Simulation summary

compound, space group, system, method, result
Pb2ScBiO6, R-3, "+1.5% uniaxial strain along [0001], other dimensions held", optPBE-vdW, mean electron mass 0.56 electron masses
AuPbSeF, "P4/nmm, #129", cell parameters taken from AgPbSeF, DFT-r2SCAN, elastic Debye temperature 172.6 K
BaCoBi2, "Cmcm, #63", -, PET-OMat-S (machine-learned potential), lowest optical phonon at the zone centre (negative if imaginary) 23.40 cm⁻¹
ZnSiS, "P3m1, #156", -, rev-vdW-DF2, density of states within about 0.2 eV of the Fermi level 0.304 states/eV per atom; mean Fermi velocity 8.607 10⁵ m/s; shear modulus (Hill average) 23.87 GPa; Young's modulus (Hill average) 63.85 GPa; elastic constant C11 108.8 GPa; elastic constant C12 31.07 GPa